First-principles data

Q: What does HISS give for ZrO2 in Pbcn?
A: The bulk modulus is 171 GPa.
Experimentally, ZrO2 (ZrO2 type, 7-coordinated, P21/c) has a bulk modulus of 210 GPa.

Task: estimate the MACE-MPA-0 (machine-learned potential) result for CuRuSr₂O₆ in I4/m.
Answer: bulk modulus 118 GPa

Task: estimate the DFT-PBEsol result for ordered ScPt₅Sb₀.₅As₀.₅ in I4/mmm.
Answer: bulk modulus 205 GPa

Task: estimate the DFT-PBEsol result for TiNi2Si3 in I4/mmm.
Answer: bulk modulus 170 GPa

Task: estimate the MACE-MPA-0 (machine-learned potential) result for Ni₃CoFe₃ in R3m.
Answer: bulk modulus 176 GPa

Task: estimate the SevenNet-l3i5 (machine-learned potential) result for Sn₄AuAg₃ in Cmce.
Answer: bulk modulus 63 GPa

Task: estimate the PET-MAD-S 1.6 (machine-learned potential) result for VTa₂Na₉Te₁₂ in P3m1.
Answer: bulk modulus 21 GPa

Q: What does PET-OMat-S (machine-learned potential) give for Al₂B₅N₇ in C2?
A: The bulk modulus is 293 GPa.

Q: What does DFT-PBEsol give for Y3InO in P63/mmc?
A: The bulk modulus is 75 GPa.

Task: estimate the DFT-r2SCAN result for MgZrZnSn in P-1.
Answer: bulk modulus 86 GPa

Q: What does SevenNet-0 (machine-learned potential) give for In₄CdSb₄S in R3m?
A: The bulk modulus is 37 GPa.

Q: What does DFT-PBEsol give for CoUBa₂O₆ in Fm3̄m?
A: The bulk modulus is 130 GPa.

Task: estimate the DFT-r2SCAN result for La2Yb2Se5S in Cm.
Answer: bulk modulus 69 GPa

Task: estimate the DFT-PBEsol result for Zn₅Pd in Amm2.
Answer: bulk modulus 113 GPa

Q: What does PET-MAD-S 1.6 (machine-learned potential) give for Al₃Ag₇ in P1̄?
A: The bulk modulus is 88 GPa.

Task: estimate the DFT-PBEsol result for CoIrGe₂ in Fm3̄m.
Answer: bulk modulus 199 GPa